DFT results

1. Y3Sc2InN6 in Pm, neutral Sc vacancy (site 1 of 2), 24-atom cell: DFT-PBE (remark: doubtful: the moment doesn't fit the electron count, so bands are partly filled on this k-mesh) total spin moment m_s of the cell 2.142 μB, max. atomic spin moment m_s 0.389 μB
2. In2Ga4P3As3 in P3m1, Sn substituting for In (next to 4 As), 1 in 6: PBE+D3(BJ) (remark: doubtful) total spin moment m_s of the cell 0.247 μB, max. atomic spin moment m_s 0.027 μB
3. B2Mg3O6 in Pnnm, No. 58, neutral B-site vacancy, 44-atom host supercell: DFT-PBE total spin moment m_s of the cell 3 μB, max. atomic spin moment m_s 0.895 μB
4. In2GaAlO6 in R3, Hg substituting for Al, 1 in 4: DFT-PBE total spin moment m_s of the cell 1 μB, max. atomic spin moment m_s 0.173 μB
5. CdIn2O6Zn2 in R3m, No. 160, neutral Zn-on-In antisite (5-fold site), 44-atom host supercell: DFT (LDA) (remark: doubtful: a missing or small moment may come from starting with too little spin, or none) total spin moment m_s of the cell 0.000 μB, max. atomic spin moment m_s 0.000 μB
6. FeSi-type CoGe, neutral Ge-site vacancy, 32-atom host supercell: DFT-PBE (remark: doubtful: the moment doesn't fit the electron count, so bands are partly filled on this k-mesh) total spin moment m_s of the cell 4.752 μB, max. atomic spin moment m_s 0.583 μB
7. hexagonal GaInO3, neutral Ga-site vacancy, 30-atom host supercell: DFT-PBEsol total spin moment m_s of the cell 2.999 μB, max. atomic spin moment m_s 0.424 μB
8. Ca3MnO4 in C2/m, No. 12, Sc-on-Ca substitution (site 1 of 2), +0.5% biaxial strain in the (010) plane (cubic {110}), 8.33% Sc substitution: DFT-PBEsol total spin moment m_s of the cell 19 μB, max. atomic spin moment m_s 4.310 μB
9. alpha-quartz O2Si in P3121, No. 152, Ga-on-Si substitution, 1 out of 9: DFT-r2SCAN total spin moment m_s of the cell 1 μB, max. atomic spin moment m_s 0.199 μB
10. 3C-CSi, Sb-on-Si substitution, 1 out of 16: PBE+D3(BJ) (remark: doubtful) total spin moment m_s of the cell 0.000 μB, max. atomic spin moment m_s 0.000 μB
11. Mg2SSe in C2/m, P substituting for S, under -2.4% of biaxial strain in the (11-20) plane ({110} on the underlying cubic axes), 1 in 9: DFT-r2SCAN total spin moment m_s of the cell 1 μB, max. atomic spin moment m_s 0.346 μB
12. MnO in R-3m, No. 166, F-on-O substitution, (0001)-oriented, in-plane biaxial strain of +4.5%, 1 of 16 sites doped: r2SCAN+rVV10 (remark: doubtful) total spin moment m_s of the cell 0.000 μB, max. atomic spin moment m_s 4.225 μB